Calculated properties

Formula; Space group; Method; Result
Bi2GaSe4; #166; optB88-vdW; "density 7.00 g/cm³; energy above competing phases 94 meV/atom; states at Fermi level 0.88 per eV per atom"
Ti4NbNi4P4; #87; r2SCAN; "density 6.38 g/cm³; energy above competing phases -1 meV/atom; cohesive energy 5.48 eV/atom; states at Fermi level 0.74 per eV per atom"
Cu2BeSiTe4; #121; r²SCAN+rVV10; "density 5.64 g/cm³; energy above competing phases 33 meV/atom; cohesive energy 3.52 eV/atom"
Hf3SiO8; #121; r²SCAN+rVV10; "density 9.13 g/cm³; energy above competing phases 49 meV/atom; cohesive energy 7.61 eV/atom"